First-principles data

PBE0 run on Ga4InN5 (No. 71) finished: elastic Debye temperature = 651.8 K
GGA-PBEsol run on LiAgB2Se4 (No. 82) finished: elastic Debye temperature = 292.2 K
GGA-PBEsol run on SrCaPt2Ge6 (Amm2) finished: elastic Debye temperature = 248.1 K
HSE run on Pd4Sn (Cmmm) finished: elastic Debye temperature = 248.1 K
r²SCAN run on Pt3Pd3Ag3AlIn2 (No. 35) finished: elastic Debye temperature = 252.1 K
GGA-PBEsol run on Mg2CdZnTe4 (No. 111) finished: elastic Debye temperature = 183.6 K
r²SCAN run on HfZrCO (P4/mmm) finished: elastic Debye temperature = 525.9 K
GGA-PBEsol run on HfZrCN (No. 25) finished: elastic Debye temperature = 553.5 K